Computed values

PBE0-D3(BJ)//ωB97X-D3(BJ) predicts that the gas-phase dissociation (SiMe2O)3 → C5H15O3Si3 (SMILES C[Si]1O[Si](C)(C)O[Si](C)(C)O1) + CH3 (parent molecule: hexamethylcyclotrisiloxane) (remark: not checked against measurements) has a bond dissociation energy at 0 K of 3.96 eV.
B2GP-PLYP-D3(BJ)//ωB97X-D3(BJ) predicts that the gas-phase ion-pair formation e⁻ + RhO(OH)2 → Rh(OH)2⁺ + O⁻ + e⁻ (remark: not checked against measurements; a ground state's spin is unsure) has a thermochemical threshold energy at 0 K of 11.82 eV.
r2SCAN-D4//ωB97X-D3(BJ) gives the gas-phase reaction Ru(C2H5)Cp(CO)2 + cyclo[CH2SiH2CH2SiH2] → Ru(CH2SiH2CH2SiH2CH2CH3)Cp(CO)2 (second reactant: a molecular model of a carbosilane ring of two Si; surface modeled: a low-k organosilicate) (remark: not checked against measurements; part of the path wasn't followed, so the barrier may be higher) a transition-state enthalpy at 298 K (relative to the separated reactants, singlet path, step 2 of 2) of 172.2 kJ/mol.
transition-state theory on rev-vdW-DF2//r2SCAN+rVV10 gives the etch step (*Si)Si(OH)3 + H2O(g) → *SiH + Si(OH)4(g) (H2O breaking the last Si-Si back bond; once the site has reacted with 2 H2O) on (100) surface of Si0.5Ge0.5 in the 2×1 reconstruction with one H at each end of every dimer (at the Si that starts bonded to O at 1.63, O at 1.64, O at 1.65 and Si at 2.36 Å, whose 2.36 Å bond breaks, 1.22 nm² cell) (remark: r2SCAN+rVV10 missed its lab check on barriers; one random arrangement of the alloy) a log10 of the rate of crossing the barrier in s⁻¹ (from the gas at 1 Torr, per free site, 25 °C) of -15.7, a log10 of the rate of crossing the barrier in s⁻¹ (from the gas at 1 Torr, per free site, 250 °C) of -8.3, a log10 of the rate of crossing the barrier in s⁻¹ (from the gas at 1 Torr, per free site, 600 °C) of -4.3, a log10 of the rate constant of crossing the barrier in s⁻¹ (from the adsorbed state, 25 °C) of -11.8, a log10 of the rate constant of crossing the barrier in s⁻¹ (from the adsorbed state, 250 °C) of -1.8 and a log10 of the rate constant of crossing the barrier in s⁻¹ (from the adsorbed state, 600 °C) of 3.4.
r2SCAN+rVV10 predicts that a C atom (bonded to H, 2 C and Co; one of 5 alike) of intact adsorbed CoCp2 on clean Ir(111) (coverage 0.98 per nm²) (remark: partly dissociated, with a bond stretched by over 18%) has a bond length C-H of 1.08 Å, a shortest bond length C-C of 1.43 Å, a longest bond length C-C of 1.44 Å, a bond length C-Co of 1.95 Å and a height above the adsorbate-free surface's top heavy atom of 3.4 Å.
ωB97X-D3(BJ) gives gaseous BH(CO)⁻ (doublet, anion of: carbonylhydridoboron) a Hirshfeld charge on the B atom of -0.31 e, a Hirshfeld charge on the H atom of -0.10 e, a Hirshfeld charge on the carbonyl ligand of -0.59 e, a Hirshfeld spin population on the B atom of 0.47, a Hirshfeld spin population on the H atom of 0.03 and a Hirshfeld spin population on the carbonyl ligand of 0.50.
DFT-HSE06 predicts that Se incorporated on the O sublattice (SeO) in InGaZnO4 (IGZO) [P2/m, monoclinic] (Ga and Zn ordered in rows, charge +3, spin 1/2, on the O site with 1 Ga and 3 In at a mean 2.15 Å, about C1 symmetry, nucleus: Se with 1 O at 1.84 Å, 2 In at 2.50 to 2.89 Å and 1 Ga at 2.63 Å, part of the defect and with the most spin) (remark: this charge is never the stable one; the isotropic part lacks core polarization; in a test radical the isotropic part was over 25% off the all-electron value) has a principal ⁷⁷Se hyperfine value (smallest in size) of 497 MHz, a principal ⁷⁷Se hyperfine value (middle in size) of 506 MHz and a principal ⁷⁷Se hyperfine value (largest in size) of 1255 MHz.
r2SCAN+rVV10 gives ZrO2:(Gd,F) in the polar Pca2₁ phase, 6.25% cation-site Gd and 3.12% anion-site F (stress-free, one quasi-random Zr30Gd2O62F2 cell) a mean Born effective charge of Gd of 4.07 e, a mean Born effective charge of Zr of 5.34 e, a mean Born effective charge of O of -2.67 e and a mean Born effective charge of F of -1.56 e.
r2SCAN+rVV10 gives CH2F2 on the hydroxylated (-111) facet of monoclinic-phase HfO2 bearing both terminal (2.3 nm⁻²) and bridging (2.3 nm⁻²) OH (coverage 0.76 per nm², intact) a net Bader charge on the adsorbate of -0.01 e and a vacuum level shift on adsorption of -0.19 eV.
PBE0-D3(BJ)//ωB97X-D3(BJ) gives the product complex of the gas-phase protolysis Ir(acac)(cod) + HCl → Ir(cod)Cl + Hacac (singlet; Hacac: acetylacetone (enol), acac: acetylacetonate, cod: 1,5-cyclooctadiene) (remark: not checked against measurements) an enthalpy at 298 K relative to the separated reactants of -50.0 kJ/mol.
rev-vdW-DF2 gives the reaction Ru(tmm)(CO)3* → Ru(CO)3* + tmm* on Ru(0001) precovered with 10.1 O per nm² (1.59 nm² cell, tmm: trimethylenemethane) (remark: this method missed its lab check on clean surfaces' barriers; the barrier may be far too high, as the path may not begin at the reactant's lowest pose; DFT didn't follow the whole path) an activation barrier from the adsorbed reactant of 1.76 eV and an energy of the transition state relative to the gas-phase reactant of 0.31 eV.
rev-vdW-DF2 on r2SCAN+rVV10 geometries gives single Ti atom on free-standing pristine h-BN monolayer (remark: not checked against measurements; assumes that the spin changes freely) a barrier to pass through the sheet from where it lands of 4.29 eV.